DFT results

Task: estimate the PBEsol on HSE06 geometries result for manganese substituting for titanium (Mn_{Ti}) in tetragonal SrTiO3 (charge 0, spin 3/2, about C1 symmetry, nucleus: Mn with 6 O at 1.86 to 1.96 Å, part of the defect and with the most spin) (remark: not checked against measurements; some of the distortion may be the host's own; its structure isn't quite that of the measured centre).
Answer: ⁵⁵Mn NQCC (eQV_zz/h) 0.83 MHz

Q: What does PBEsol on HSE06 geometries give for the manganese-fluorine pair (Mn_{Ga}–F_{N}) in GaN (charge +1, spin 5/2, about Cs symmetry, nucleus: Mn with 3 N at 2.02 to 2.03 Å and 1 F at 2.29 Å, part of the defect and with the most spin) (remark: not checked against measurements)?
A: The ⁵⁵Mn NQCC (eQV_zz/h) is 104 MHz.